Calculated properties

* CuAuInAlTe4 (space group I-4): r2SCAN+SOC mixing energy relative to Cu₂InAlTe₄ and Au₂InAlTe₄ in the I4̄2m structure -2.241 meV/atom